Formula & Symmetry & Case & Method & Surface energy [J/m²] \\
\hline
Al$_{2}$PdRu(100) slab & P4/mmm, #123 & outermost layer half a layer of RuPd, subsurface 2 Al & r2SCAN & 2.62 \\
Mg2Pt & I4/mcm & (110) surface, ending in half a plane of Mg over Mg & r2SCAN & 1.13 \\